First-principles data

When LaTiSi (space group P4/nmm) is calculated with hybrid DFT (HSE06), the density of electronic states g(E) within roughly 0.4 eV on either side of the Fermi level is 0.772 states/eV per atom.

When PtAgBi2O6 (space group R3) is calculated with mBEEF (remark: doubtful: the average over energy may be far from the value at the Fermi level itself, and can even change the other way), the density of electronic states g(E) within roughly 0.4 eV on either side of the Fermi level is 0.295 states/eV per atom.

When neutral antisite Al on the C sublattice (Al_C) in AlNbCN (space group P3m1) (36-atom simulation cell) is calculated with r²SCAN+SOC, the density of electronic states g(E) within roughly 0.4 eV on either side of the Fermi level is 0.369 states/eV per atom.

When Cu3BiS4 (space group I-42m) is calculated with DFT-PBEsol, the density of electronic states g(E) within roughly 0.4 eV on either side of the Fermi level is 0.578 states/eV per atom.

We ran optB88-vdW on YB6 (space group Pm-3m) and found that its density of electronic states g(E) within roughly 0.4 eV on either side of the Fermi level is 0.124 states/eV per atom.

We ran HSE12s on Cu at the Rh position (Cu_Rh) (next to 4 Ir and 8 Rh) in IrRh6Zn (space group P4/mmm) (sublattice concentration 1/24) and found that its density of electronic states g(E) within roughly 0.4 eV on either side of the Fermi level is 0.598 states/eV per atom.

We ran DFT (r2SCAN) on a neutral vanadium monovacancy (v_V) in Ta5VCN5 (space group P3m1) (48-atom simulation cell) and found that its density of electronic states g(E) within roughly 0.4 eV on either side of the Fermi level is 0.346 states/eV per atom, its spin polarization near the Fermi level is 20.10 %, its total magnetization of the cell is 1.306 μ_B and its max. atomic spin moment m_s is 0.605 μ_B.

When TiCrIr6 (space group P4/mmm) is calculated with r²SCAN+rVV10, the density of electronic states g(E) within roughly 0.4 eV on either side of the Fermi level is 0.741 states/eV per atom, the spin polarization near the Fermi level is 26.89 % and the max. atomic spin moment m_s is 2.179 μ_B.

We ran DFT (r2SCAN) on B substituting for C in HfTaCN (space group P3m1) (1 in 9) and found that its density of electronic states g(E) within roughly 0.4 eV on either side of the Fermi level is 0.172 states/eV per atom.

When a neutral Sn vacancy in Mg2TiSn (space group P4/mmm) (32-atom cell) is calculated with OFR2, the density of electronic states g(E) within roughly 0.4 eV on either side of the Fermi level is 0.653 states/eV per atom.

We ran hybrid DFT (HSE06) on a neutral Al monovacancy (V_Al) (6-fold site) in Ir2Al3 (space group P-3m1) (45-atom simulation cell) and found that its density of electronic states g(E) within roughly 0.4 eV on either side of the Fermi level is 0.407 states/eV per atom.

We ran DFT-PBEsol on Rh substituting for Co in Ru2Ir9Co (space group P4/mmm) (1 in 4) and found that its density of electronic states g(E) within roughly 0.4 eV on either side of the Fermi level is 0.943 states/eV per atom and its spin polarization near the Fermi level is -1.03 %.

When Ca2Zn3Al (space group P63/mmc) is calculated with DFT-PBEsol, the density of electronic states g(E) within roughly 0.4 eV on either side of the Fermi level is 0.420 states/eV per atom.

When Zn substituting for Ga in Ti4GaC2S (space group P-6m2) (1 in 4) is calculated with rev-vdW-DF2, the density of electronic states g(E) within roughly 0.4 eV on either side of the Fermi level is 0.401 states/eV per atom.

We ran HISS on Y6SiS5 (space group C2/m) and found that its density of electronic states g(E) within roughly 0.4 eV on either side of the Fermi level is 0.310 states/eV per atom.

When a neutral Pt monovacancy (V_Pt) (next to 6 Te) in ordered PtSe1.2Te0.8 (space group P-1) (30-atom simulation cell) is calculated with DFT (LDA), the density of electronic states g(E) within roughly 0.4 eV on either side of the Fermi level is 0.370 states/eV per atom.

When a neutral Ni monovacancy (V_Ni) in La2CoNiN (space group P4/mmm) (30-atom simulation cell) is calculated with hybrid DFT (HSE06), the density of electronic states g(E) within roughly 0.4 eV on either side of the Fermi level is 0.433 states/eV per atom.

We ran hybrid DFT (HSE06) on As at the Ge position (As_Ge) (6-fold site) in CuMn2Ge2 (space group P2/c) (sublattice concentration 1/12) and found that its density of electronic states g(E) within roughly 0.4 eV on either side of the Fermi level is 0.295 states/eV per atom, its spin polarization near the Fermi level is 2.25 %, its total magnetization of the cell is 33.33 μ_B and its max. atomic spin moment m_s is 3.382 μ_B.

We ran HISS on La at the Y position (La_Y) in Y2Pd4InGe3 (space group C222) (sublattice concentration 1/6) and found that its density of electronic states g(E) within roughly 0.4 eV on either side of the Fermi level is 0.434 states/eV per atom.

We ran DFT (r2SCAN) on YIrGa (space group Pnma) and found that its density of electronic states g(E) within roughly 0.4 eV on either side of the Fermi level is 0.567 states/eV per atom.

When MgCr5Se8 (space group I-4m2) is calculated with WC, the density of electronic states g(E) within roughly 0.4 eV on either side of the Fermi level is 0.304 states/eV per atom, the spin polarization near the Fermi level is 98.24 % and the max. atomic spin moment m_s is 3.265 μ_B.

When S at the N position (S_N) (site 1 of 2) in Zr4AlN3 (space group P63/mmc) (sublattice concentration 1/18) is calculated with optPBE-vdW, the density of electronic states g(E) within roughly 0.4 eV on either side of the Fermi level is 0.304 states/eV per atom.

When F at the S position (F_S) (6-fold site) in V3S4 (space group P63/m) (sublattice concentration 1/16) is calculated with hybrid DFT (HSE06), the density of electronic states g(E) within roughly 0.4 eV on either side of the Fermi level is 0.229 states/eV per atom.

We ran GFN1-xTB (tight binding) on C at the Ge position (C_Ge) (site 4 of 8) in ordered Sn0.1Ge0.8Si0.1 (space group R3m) (sublattice concentration 1/24) and found that its density of electronic states g(E) within roughly 0.4 eV on either side of the Fermi level is 0.145 states/eV per atom.